GGA-PBEsol run on C5 Si4 Sn1 (space group #156) finished: a-axis length = 3.174 Å, c-axis length = 13.06 Å, mass density = 4.241 g/cm3, ⟨dNN⟩ = 1.900 Å
Tersoff (force field) run on O1 Zn1 (space group #216), under biaxial strain of -1.5% in the (110) plane finished: energy difference ΔE with respect to the unstrained lattice = 1.799 meV atom⁻¹, ⟨σ∥⟩ (tension positive) = -1.110 GPa
GGA-PBEsol run on C1 N3 V4 (space group #221) finished: DOS within ~0.2 eV of EF = 0.758 states/eV per atom, shear modulus (VRH average) = 203.3 GPa, VRH Young's modulus = 508.7 GPa, second-order elastic constant C11 = 726.3 GPa, second-order elastic constant C12 = 148.3 GPa, second-order elastic constant C44 = 160.1 GPa
PET-MAD-S 1.6 (machine-learned potential) run on TaNbO5 (space group Pmn21), -3% uniaxial strain along [001] finished: energy difference ΔE with respect to the unstrained lattice = 7.793 meV atom⁻¹, axial stress under uniaxial loading (tensile positive) = -5.739 GPa